DFT results

At the a learned potential level, tetragonal Cs<sub>4</sub>PtH<sub>4</sub> (cesium platinum hydride) (I4/mmm, no. 139) shows a ΔE (lowest other structure found in a search minus this crystal, both relaxed by MLIP only) of -8 meV per atom.